We ran r2SCAN+rVV10 on potassium lithium technetium chloride (KLiTcCl₆) (space group P3̄1c) and found that its average spin moment per Tc atom including induced moments is 3 μ_B.